Simulation summary

crystal & space group & case & functional & remark & result \\
\hline
molybdenum & Im$\bar{3}$m, #229 & F-H complex (off-center substitutional F at the Mo site, interstitial H), pair at 2.13 Å in a cell of 108 lattice sites, no bridging host atoms, 5 Mo in the first shell of F, 3 in that of H & DFT-r2SCAN & - & change in the relaxation volume on pairing -1.2 Å³; largest displacement of a host atom 0.09 Å; Bader charge of F -0.79 e; shortest F-Mo distance 2.16 Å; displacement of F off the lattice site 1.09 Å; Bader charge of H -0.40 e \\
monoclinic hafnium oxide & P2$_{1}$/c, #14 & W interstitial defect (W$_{i}$), net spin moment: 1 μB for charge +5, 0 μB for charge +4 & DFT-HSE06 & the spin is unsure; an unsure charge correction & mass-weighted displacement ΔQ between the charge states (+5/+4) 1.92 amu^½ Å; largest displacement of an atom between the charge states (+5/+4) 0.09 Å \\
α-cristobalite SiO2(101) with 4.9 single silanols per nm² & - & reaction Zn-O-H* + SiH3(NiPr2) → Zn-O-SiH3* + HNiPr2 (next cycle's ligand exchange; following O-H* + ZnMe2 → O-ZnMe* + CH4 and then O-ZnMe* + H2O → O-Zn(OH)* + CH4; the grafted Zn is bonded to one O and one OH of the surface), 1.63 nm² cell & rev-vdW-DF2//r²SCAN+rVV10 & not checked against measurements; the reference surface relaxed to a lower form & adsorption energy before reaction (negative if bound) -0.73 eV; reaction energy (from the separated reactants to the separated products) -0.53 eV; reaction energy (from the separated reactants to the adsorbed products, before desorption) -0.95 eV; desorption energy of the gaseous product 0.42 eV \\
reaction Hf(CpH)(NH2)Cl2* → Hf(CpH)Cl2* + NH2* on Hf/N-terminated HfN(100) & - & - & harmonic transition-state theory on r²SCAN+rVV10//rev-vdW-DF2 & the same calculation in rev-vdW-DF2 missed its lab check on barriers & log10 of the forward rate constant in s⁻¹ (200 °C) 4.6; log10 of the forward rate constant in s⁻¹ (300 °C) 6.1; log10 of the forward rate constant in s⁻¹ (400 °C) 7.2; log10 of the backward rate constant in s⁻¹ (300 °C, per site at unit coverages) 9.6 \\